Formula & Space group & System & Method & Result \\
\hline
Ba2ZrGeO6 & Amm2 & - & GGA-PBEsol & average volume per atom 13.5 Å³ per atom \\
PbSi2CGe2 & P3m1 & lattice parameters set to SnSi2CGe2 values & GGA-PBE & mean density of states in a window of roughly ±0.2 eV centred on E_F 0.282 states/eV per atom \\